Calculated properties

When aqueous [Ag(C2H3N3)(H2O)2]⁺ (distorted T-shaped, singlet, ligand bound by 1 ring N, protonated at ring N; ligand, in any protonation state: 1,2,4-triazole) is calculated with ωB97M-V/SMD//B3LYP-D4 with no outer waters, the HOMO energy is -9.915 eV, the LUMO energy (may be a diffuse state) is 0.426 eV, the continuum solvation energy is -278.5 kJ/mol and the dipole moment (about the center of mass) is 5.98 D. When the reaction Si-H* + Ti(NMe2)4 → Si-Ti(NMe2)3* + HNMe2 (ligand exchange on a hydrogen-ended surface) on Si(100)-(2×1), with one H on each dimer atom (1.18 nm² cell) is calculated with r²SCAN+rVV10, the zero-point correction to the activation barrier (from the adsorbed state) is -0.03 eV, the zero-point correction to the transition-state energy (relative to the separated reactants) is -0.02 eV, the zero-point correction to the adsorption energy before reaction is 0.01 eV and the zero-point correction to the reaction energy (from the separated reactants to the separated products) is 0.10 eV.